GGA-PBEsol predicts that W2IrCu (I4/mmm) has a K0 of 300 GPa. HSE predicts that Mg3HgTe4 (#215) (at 4 GPa) has a mean atomic volume of 31.3 Å^3/atom.